- PbSe2Sr (110) (space group P4/mmm, no. 123), d_slab = 9.2 Å: HSE06 EA 3.1 eV
- CdMg2O8Zn5 (space group P3m1, no. 156): DD-r2SCANH theoretical maximum gap around the Fermi energy 2.497 eV, theoretical highest occupied to lowest unoccupied eigenvalue gap 2.497 eV
- Al5Co2Ni2Ru (space group Amm2, no. 38): r2SCAN+rVV10 DOS within ~0.4 eV of E_F 0.348 states/eV per atom, DOS spin polarization near E_F 16.82 %, maximum site-projected spin moment 0.877 μ_B
- CdI3Li (space group C2/m, no. 12): PET-MAD-S 1.6+D3(BJ) (machine-learned potential) lowest zone-centre optic mode frequency (negative when imaginary) 21.91 cm⁻¹
- AgAuIn (110) (space group I4mm, no. 107), d_slab = 10.1 Å: HISS+SOC DOS within ~0.2 eV of E_F 0.254 states/eV per atom
- TaNbWMo (space group P4mm), (110) surface, 6.8 Å film: HSE06 DOS within ~0.2 eV of E_F 0.802 states/eV per atom
- Ag2CuS4Sn (space group I-4, no. 82): HSE06 DOS within ~0.4 eV of E_F 0.498 states/eV per atom
- Se6Sn2Zr (space group P-3m1, no. 164), neutral Se self-interstitial, 36-atom supercell, referenced to the pure elements: r2SCAN+D3(BJ) formation enthalpy 1.7 eV